{"compound": "amorphous Al2O3 with 7.2 OH per nm²", "system": "trichloro(cyclopentadienyl)hafnium adsorbed, 1.11 nm² cell, gas at 10 Pa", "method": "transition-state theory on r2SCAN+rVV10", "remark": "not checked against measurements; includes a surface proton's move; one patch of a glass that a learned potential made; the slab has a lower form", "log10 of the equilibrium fractional coverage by the intact molecule, ignoring reactions (250 °C)": 0.0}
{"compound": "non-crystalline SiO₂ with 4.1 surface OH groups per square nanometer", "system": "HfI4 adsorbed on a full inhibitor layer of trimethoxy(propyl)silane (bound by Si(nPr)(OMe)3 + H* → SiC5H13O2* + CH4O; 2.8 per nm²), supercell area 1.45 nm², p_gas = 10 Pa", "method": "transition-state theory on ωB97M-V//r2SCAN+rVV10", "remark": "not checked against measurements; one patch of a glass that a learned potential made; the slab has a lower form; with estimated vibrations", "log10 of the equilibrium fractional coverage by the intact molecule, ignoring reactions (250 °C)": -9.1}
{"compound": "Co(0001) (clean surface)", "system": "tetrakis(dimethylamido)hafnium adsorbed on a full inhibitor layer of 3-hexyne (bound by hexyne → C6H9* + ½ H2; 3.4 per nm²), supercell area 1.47 nm², p_gas = 10 Pa", "method": "transition-state theory on r2SCAN+rVV10", "remark": "not checked against measurements; with estimated vibrations", "log10 of the equilibrium fractional coverage by the intact molecule, ignoring reactions (250 °C)": -8.8}
{"compound": "wz-CoO(0001) with 5.7 bridging OH nm⁻², as a model of the native oxide on cobalt", "system": "HfCl4 adsorbed on a full inhibitor layer of acetylacetone (enol) (bound by Hacac + OH* → C5H7O2* + H2O; 2.8 per nm²), less one molecule per cell,, supercell area 1.40 nm², p_gas = 10 Pa", "method": "transition-state theory on rev-vdW-DF2//r2SCAN+rVV10", "remark": "not checked against measurements; this method nearly closes the oxide's gap; with estimated vibrations", "log10 of the equilibrium fractional coverage by the intact molecule, ignoring reactions (250 °C)": 0.0}
{"compound": "Si(100)-(2×1):OH,H (one pair per dimer, OH confined to one side of the dimer row)", "system": "bis(ethylcyclopentadienyl)ruthenium adsorbed on a full inhibitor layer of (dimethylamino)trimethylsilane (bound by SiMe3(NMe2) + H* → SiC3H9* + C2H7N; 3.4 per nm²), supercell area 1.18 nm², p_gas = 10 Pa", "method": "transition-state theory on rev-vdW-DF2//r2SCAN+rVV10", "remark": "not checked against measurements; crowded by its periodic images; with estimated vibrations", "log10 of the equilibrium fractional coverage by the intact molecule, ignoring reactions (250 °C)": -9.4}
{"compound": "Cu(111) (clean surface)", "system": "benzoic acid adsorbed, supercell area 0.88 nm², p_gas = 10 Pa", "method": "transition-state theory on optB88-vdW//r2SCAN+rVV10", "remark": "not checked against measurements", "log10 of the equilibrium fractional coverage by the intact molecule, ignoring reactions (250 °C)": -5.6}
{"compound": "amorphous Ta2O5 with 4.7 OH per nm²", "system": "MoOCl4 adsorbed, 1.27 nm² cell, gas at 10 Pa", "method": "transition-state theory on ωB97M-V//r2SCAN+rVV10", "remark": "not checked against measurements; includes a surface proton's move; one patch of a glass that a learned potential made; the slab has a lower form", "log10 of the equilibrium fractional coverage by the intact molecule, ignoring reactions (250 °C)": 0.0}
{"compound": "amorphous Si₃N₄ surface with 4.3 NH₂ nm⁻² and 4.3 NH nm⁻²", "system": "trimethoxy(phenyl)silane adsorbed, supercell area 1.16 nm², p_gas = 10 Pa", "method": "transition-state theory on ωB97M-V//r2SCAN+rVV10", "remark": "not checked against measurements; one patch of a glass that a learned potential made; the reference surface relaxed to a lower form; the slab has a lower form", "log10 of the equilibrium fractional coverage by the intact molecule, ignoring reactions (250 °C)": -4.9}
{"compound": "pristine TiN(100)", "system": "bis(cyclopentadienyl)ruthenium adsorbed on a full inhibitor layer of ethanol (bound by EtOH → C2H5O* + ½ H2; 6.7 per nm²), less one molecule per cell,, supercell area 1.78 nm², p_gas = 10 Pa", "method": "transition-state theory on r2SCAN+rVV10", "remark": "not checked against measurements; its electronic state is in doubt; with estimated vibrations", "log10 of the equilibrium fractional coverage by the intact molecule, ignoring reactions (250 °C)": -5.9}
{"compound": "Ru(0001) (clean surface)", "system": "tetrakis(dimethylamido)hafnium adsorbed on a full inhibitor layer of benzotriazole (bound by benzotriazole → C6H5N3*; 1.9 per nm²), less one molecule per cell,, supercell area 1.57 nm², p_gas = 10 Pa", "method": "transition-state theory on optB88-vdW//r2SCAN+rVV10", "remark": "not checked against measurements; with estimated vibrations", "log10 of the equilibrium fractional coverage by the intact molecule, ignoring reactions (250 °C)": 0.0}
{"compound": "W(110) (clean surface)", "system": "MoCl5 adsorbed on a full inhibitor layer of methanesulfonic acid (bound by MeSO3H → CH3SO3* + ½ H2; 6.1 per nm²), less one molecule per cell,, supercell area 1.48 nm², p_gas = 10 Pa", "method": "transition-state theory on optB88-vdW//r2SCAN+rVV10", "remark": "not checked against measurements; with estimated vibrations", "log10 of the equilibrium fractional coverage by the intact molecule, ignoring reactions (400 °C)": -0.1}
{"compound": "bare Mo(110)", "system": "tetrakis(dimethylamido)molybdenum adsorbed on a full inhibitor layer of bis(dimethylamino)dimethylsilane (bound by SiMe2(NMe2)2 → SiC6H17N2* + ½ H2; 2.0 per nm²), 1.54 nm² cell, gas at 10 Pa", "method": "transition-state theory on r2SCAN+rVV10", "remark": "not checked against measurements; with estimated vibrations", "log10 of the equilibrium fractional coverage by the intact molecule, ignoring reactions (250 °C)": -10.3}
{"compound": "hydroxyl-covered (-111) face of monoclinic-phase HfO₂ with 2.3 singly coordinated and 2.3 bridging OH species per nm²", "system": "aniline adsorbed, supercell area 1.31 nm², p_gas = 10 Pa", "method": "transition-state theory on HSE06-D3(BJ)//r2SCAN+rVV10", "remark": "not checked against measurements", "log10 of the equilibrium fractional coverage by the intact molecule, ignoring reactions (250 °C)": 0.0}
{"compound": "non-crystalline TiO₂ with 4.1 surface OH groups per square nanometer", "system": "dicarbonyl(methylcyclopentadienyl)(nitrosyl)molybdenum adsorbed, supercell area 1.46 nm², p_gas = 10 Pa", "method": "transition-state theory on optB88-vdW//r2SCAN+rVV10", "remark": "not checked against measurements; one patch of a glass that a learned potential made", "log10 of the equilibrium fractional coverage by the intact molecule, ignoring reactions (250 °C)": -4.3}
{"compound": "bare C54-phase TiSi₂(001)", "system": "tricarbonyl(1,3-cyclohexadiene)ruthenium adsorbed, supercell area 1.57 nm², p_gas = 10 Pa", "method": "transition-state theory on rev-vdW-DF2//r2SCAN+rVV10", "remark": "not checked against measurements; includes a rearrangement of the surface; the adsorbed molecule has a nearly broken bond; the slab has a lower form", "log10 of the equilibrium fractional coverage by the intact molecule, ignoring reactions (250 °C)": 0.0}
{"compound": "hydroxylated ZrO₂(-111) in the monoclinic phase, with 4.5 bridging OH/nm²", "system": "HfCl4 adsorbed on a full inhibitor layer of ethanol (bound by EtOH + OH* → C2H5O* + H2O; 4.5 per nm²), supercell area 1.33 nm², p_gas = 10 Pa", "method": "transition-state theory on r2SCAN+rVV10", "remark": "not checked against measurements; with estimated vibrations", "log10 of the equilibrium fractional coverage by the intact molecule, ignoring reactions (250 °C)": -9.2}